Computed values

r²SCAN+rVV10 gives a 4-atom Ag cluster on Mo(110), with half a layer of O in threefold hollows (2×1) (lowest form found, unreacted with the surface) (remark: this method missed its lab check; a larger cell may hold a lower, longer shape; rests on an intact structure that is metastable against reacting with the surface) an energy cost of dividing into two surface-bound clusters with 2 and 2 atoms of -0.22 eV.